Calculated properties

freestanding (110)-oriented tetragonal HfO2 (P42/nmc) thin film with a thickness of 4 cation layers, 3.6 × 3.6 × 5.2 Å cell setting, bare surfaces, lateral lattice parameters relaxed under symmetry constraints, areas from the unrelaxed slab by r²SCAN on r²SCAN+rVV10 geometries (remark: not checked against measurements; keeps its phase only while its symmetry is held) => surface energy σ (mean of both faces) 2.18 J/m2, E − E(bulk monoclinic P21/c) 1030.3 meV per cation, absolute vacuum-level difference between the two surfaces 0.00 eV